Calculated properties

According to rev-vdW-DF2, CGe4NbSi4 in R3m has a D_calc of 4.333 g/cm3, a mean nearest-neighbor separation of 2.269 Å, a unit cell dimension a of 3.800 Å, a lattice constant c of 46.68 Å and a Nb-site bond distance averaged over the first neighbor shell of 1.984 Å.

At the GGA-PBEsol level, CN5Ta6 in P2/m (under 3 GPa pressure) shows an atomic volume of 10.5 A^3/atom.

According to r²SCAN, FNSn in F-43m has a G_VRH of 86.69 GPa, a polycrystalline Young's modulus (Hill) of 222.1 GPa, an elastic stiffness constant C11 of 401.8 GPa, an elastic stiffness constant C12 of 52.75 GPa and an elastic stiffness constant C44 of 52.03 GPa.

According to r2SCAN+D3(BJ), S3SeSnZr in P3m1 (+1.5% (0001) biaxial strain, out-of-plane dimension fixed) has a calculated minimum direct band gap of 1.634 eV.

At the GGA-PBEsol level, SSeZn2 in P3m1 shows an atomic volume of 20.8 A^3/atom.

At the rigid-ion Morse (force field) level, Ba2CaO12SrTi4 in I4/mmm (biaxial ε_∥ = -1%, (110) plane) shows a total energy per atom referenced to zero strain of 2.748 meV atom⁻¹ and an average in-plane stress (σ_xx + σ_yy)/2 (tensile > 0) of -3.639 GPa.

According to GGA-PBE, O6Sr2TiZr in Fm-3m has a calculated minimum direct band gap of 2.571 eV.

At the rigid-ion Morse (force field) level, Ge3O8Ti in C2/m shows an atomic volume of 9.7 A^3/atom.